r²SCAN+D3(BJ) run on CaY₂SnN (P4/mmm), neutral point defect Ca_Y, 30-atom cell finished: density of states N(E) averaged over approximately EF ± 0.4 eV = 0.355 states/eV per atom
DFT-LDA run on BaSrGa2Al2 (P4mm), neutral H interstitial, 24-atom cell, from the pure elements (remark: doubtful: it includes the strain energy of another functional's geometry) finished: energy of formation = -0.59 eV
DFT (PBEsol) run on Sc₂Pd₂Ga (Immm) finished: density of states N(E) averaged over approximately EF ± 0.2 eV = 0.671 states/eV per atom
SG4 run on Sc2RuAl3 (P63/mmc), Cd substituting for Al, 5.56% Cd (remark: doubtful: the average over energy may be far from the value at the Fermi level itself, and can even change the other way) finished: density of states N(E) averaged over approximately EF ± 0.4 eV = 0.644 states/eV per atom
DFT (PBEsol) run on ZrCu₄Al₈ (C2/m), point defect Cd_Al (12-fold site), 1 in 16 finished: density of states N(E) averaged over approximately EF ± 0.4 eV = 0.326 states/eV per atom
optB86b-vdW run on Sb₂SeTe₂ (P2₁/m), neutral point defect V_Se, 40-atom cell, from the pure elements (remark: doubtful: it includes the strain energy of another functional's geometry) finished: energy of formation = 1.48 eV
hybrid DFT (HSE06) run on In₄P₃Sb (P1) finished: theoretical largest Eg near the Fermi energy = 0.368 eV, theoretical energy of the lowest unoccupied state relative to the highest occupied state = 0.368 eV
vdW-DF run on Co6Pd (I4/mmm), (100) surface, 5.1 Å film (remark: doubtful: the cells may differ in a second way, such as a distortion that only some of them made, so their differences needn't come from the stated change) finished: E_vac − EF = 4.30 eV
DFT (r2SCAN) run on Co₅Ni (Pm) finished: total magnetic moment per atom = 1.60 μB per atom
HLE17 run on Ag3PSe4 (Pmn21), (100) surface, 11.8 Å film finished: conduction band minimum below the vacuum level = 5.24 eV
DFT (PBEsol) run on Li₂AgAsSe₄ (I4̄2m) finished: crystal density = 4.524 g cm⁻³, mean NN distance = 2.422 Å, length of lattice vector a = 5.848 Å, unit-cell parameter c = 11.00 Å, mean bond length at the Se site for 4-fold coordination = 2.487 Å
hybrid DFT (HSE06) run on Hf₂Pt₂S₃Se₅, neutral point defect V_Se (site 3 of 3) in a sheet, 36-atom cell, from the pure elements finished: energy of formation = 1.74 eV
DFT (PBEsol) run on Heusler TiCu₂In (Fm3̄m), neutral point defect V_Cu, 32-atom cell, from the pure elements finished: energy of formation = 0.51 eV
DFT (PBEsol) run on V₃Ag₂ (I4/mmm), point defect Fe_V (8-fold site), 1 in 15 finished: ΔE_sub = 0.25 eV
TM run on RuCo₃Si₈ (Fmmm), point defect Ni_Co (site 2 of 2), 1 in 6 (remark: doubtful: it includes the strain energy of another functional's geometry) finished: ΔE_sub = -0.05 eV
LC-ωPBE run on AuTlS₂ (P4/mbm), point defect Ga_Tl, 1 in 8 finished: theoretical largest Eg near the Fermi energy = 4.784 eV, theoretical energy of the lowest unoccupied state relative to the highest occupied state = 4.784 eV